DFT results

With SevenNet-0 (machine-learned potential), we obtain for NaCuZrSe₃ (space group #63) a shear modulus (VRH average) of 11.19 GPa, a Hill-averaged Young's modulus of 30.16 GPa, a Poisson's ratio from the Hill-averaged bulk and shear moduli of 0.348, a polycrystalline longitudinal sound velocity of 3.074 km/s, a speed of sound (shear waves, polycrystal) of 1.484 km/s and a θD^el of 175.7 K. Calculations on ZrP₂O₆F₂ (space group #164) with rev-vdW-DF2 yield a shear modulus (VRH average) of 29.55 GPa, a Hill-averaged Young's modulus of 70.31 GPa, a C11 of 162.5 GPa, a C12 of 55.38 GPa and a C13 of 18.06 GPa. Calculations on LuBiC₃N₆ (space group #146) with MACE-MPA-0 (machine-learned potential) yield a shear modulus (VRH average) of 19.81 GPa, a Hill-averaged Young's modulus of 54.85 GPa, a C11 of 85.22 GPa, a C12 of 61.48 GPa, a C13 of 69.01 GPa and a C33 of 196.7 GPa. With MACE-MPA-0 (machine-learned potential), we obtain for Zr₁₂Cu₃Ni (space group #139) a shear modulus (VRH average) of 35.35 GPa, a Hill-averaged Young's modulus of 95.07 GPa, a C11 of 154.5 GPa, a C12 of 59.66 GPa, a C13 of 89.38 GPa and a C33 of 134.0 GPa. Calculations on Hf2Ti2BiSb (space group I4mm) with PET-MAD-S 1.6 (machine-learned potential) yield a shear modulus (VRH average) of 32.91 GPa, a Hill-averaged Young's modulus of 89.71 GPa, a C11 of 129.8 GPa, a C12 of 94.42 GPa, a C13 of 95.67 GPa and a C33 of 155.0 GPa. With HSE06 hybrid DFT, we obtain for MnCrP₂ (space group #194) (remark: doubtful) a shear modulus (VRH average) of 35.22 GPa, a Hill-averaged Young's modulus of 93.16 GPa, a C11 of 129.8 GPa, a C12 of 72.93 GPa, a C13 of 58.95 GPa and a C33 of 146.3 GPa. With PET-MAD-S 1.6 (machine-learned potential), we obtain for Li3BiS4 (space group I4/mmm) a shear modulus (VRH average) of 21.56 GPa, a Hill-averaged Young's modulus of 55.88 GPa, a C11 of 108.0 GPa, a C12 of 22.67 GPa, a C13 of 21.37 GPa and a C33 of 71.25 GPa. With r2SCAN meta-GGA, we obtain for In₅AlP₃Sb₃ (space group #156) a shear modulus (VRH average) of 27.51 GPa, a Hill-averaged Young's modulus of 70.74 GPa, a C11 of 95.34 GPa, a C12 of 36.91 GPa, a C13 of 30.35 GPa and a C33 of 109.7 GPa. Calculations on Mo₃Ir₂Cu₃ (space group #155) with MACE-MPA-0 (machine-learned potential) yield a shear modulus (VRH average) of 71.47 GPa, a Hill-averaged Young's modulus of 194.9 GPa, a C11 of 335.6 GPa, a C12 of 193.5 GPa, a C13 of 195.5 GPa and a C33 of 302.9 GPa. With MACE-MPA-0 (machine-learned potential), we obtain for Cd₅BeS₅Te (space group #156) a shear modulus (VRH average) of 11.11 GPa, a Hill-averaged Young's modulus of 31.03 GPa, a C11 of 57.82 GPa, a C12 of 44.10 GPa, a C13 of 38.18 GPa and a C33 of 98.16 GPa. Calculations on Ca2Pb3O8 (space group C2/m) with SevenNet-l3i5 (machine-learned potential) yield a shear modulus (VRH average) of 32.16 GPa, a Hill-averaged Young's modulus of 85.72 GPa, a Poisson's ratio from the Hill-averaged bulk and shear moduli of 0.333, a polycrystalline longitudinal sound velocity of 4.382 km/s, a speed of sound (shear waves, polycrystal) of 2.194 km/s and a θD^el of 291.6 K. Calculations on Cu₃IrGa₈ (space group #221) with HSE06 hybrid DFT yield a shear modulus (VRH average) of 36.17 GPa, a Hill-averaged Young's modulus of 95.74 GPa, a C11 of 124.8 GPa, a C12 of 73.07 GPa, a C44 of 45.26 GPa and a Poisson's ratio from the Hill-averaged bulk and shear moduli of 0.323. With DFT (PBEsol), we obtain for NaAlW2O8 (space group P-3m1) a shear modulus (VRH average) of 27.34 GPa, a Hill-averaged Young's modulus of 70.37 GPa, a C11 of 148.1 GPa, a C12 of 72.30 GPa and a C13 of 24.36 GPa. With MACE-MPA-0 (machine-learned potential), we obtain for antifluorite Li2S (space group Fm-3m) a shear modulus (VRH average) of 31.60 GPa, a Hill-averaged Young's modulus of 74.36 GPa, a C11 of 78.07 GPa, a C12 of 18.46 GPa, a C44 of 32.85 GPa and a Poisson's ratio from the Hill-averaged bulk and shear moduli of 0.177. With r2SCAN meta-GGA, we obtain for MgLu2SiO6 (space group R-3) a shear modulus (VRH average) of 76.65 GPa, a Hill-averaged Young's modulus of 199.5 GPa, a C11 of 333.7 GPa, a C12 of 136.3 GPa and a C13 of 62.43 GPa. With PET-MAD-S 1.6 (machine-learned potential), we obtain for PbSi₄C₄Sn (space group #8) a shear modulus (VRH average) of 87.22 GPa, a Hill-averaged Young's modulus of 215.6 GPa, a Poisson's ratio from the Hill-averaged bulk and shear moduli of 0.236, a polycrystalline longitudinal sound velocity of 6.583 km/s, a speed of sound (shear waves, polycrystal) of 3.869 km/s and a θD^el of 531.5 K.